Computed values

According to r²SCAN, monoclinic GeSi2O6 in No. 5 ([010]–[100] shear strain: +3%) (remark: doubtful: it includes the strain energy of another functional's geometry) has an energy difference ΔE with respect to the unstrained lattice of 1.094 meV/atom.

According to GFN1-xTB (tight binding), rhombohedral Ge3Si in No. 166 (+1% (0001) biaxial strain) has an energy difference ΔE with respect to the unstrained lattice of 2.063 meV/atom and an avg. in-plane stress (+ = tension) of 1.389 GPa.

According to SevenNet-l3i5 (machine-learned potential), rhombohedral Ag2BiPO6 in No. 146 (uniaxial [0001] strain of +1.2%) has an energy difference ΔE with respect to the unstrained lattice of 0.287 meV/atom and a uniaxial stress (tension positive) of 0.586 GPa.

According to GGA-PBEsol, tetragonal NaBiF2Br2 in No. 99 (biaxially strained by +2% in the (001) plane, cell otherwise fixed) has an energy difference ΔE with respect to the unstrained lattice of 5.157 meV/atom and an avg. in-plane stress (+ = tension) of 2.012 GPa.

At the GGA-PBEsol level, trigonal InGaN2 in No. 156 (-1.5% (11-20) biaxial strain) shows an energy difference ΔE with respect to the unstrained lattice of 5.625 meV/atom and an avg. in-plane stress (+ = tension) of -4.351 GPa.

According to GFN1-xTB (tight binding), tetragonal Ge2Si in No. 119 (biaxially strained by +2% in the (001) plane, cell otherwise fixed) has an energy difference ΔE with respect to the unstrained lattice of 9.164 meV/atom and an avg. in-plane stress (+ = tension) of 2.950 GPa.

According to MEAM (force field), MnFe2Co2 in Fmmm (+0.75% biaxial strain in the (001) plane) (remark: doubtful: it relaxed to a cell whose proportions differ from the given one's by over 8%) has an energy difference ΔE with respect to the unstrained lattice of 1.121 meV/atom and an avg. in-plane stress (+ = tension) of 2.057 GPa.

At the DFT-LDA level, In5AlAs6 in P3m1 (-2.25% biaxial strain in the (0001) plane) (remark: doubtful) shows an energy difference ΔE with respect to the unstrained lattice of 11.26 meV/atom.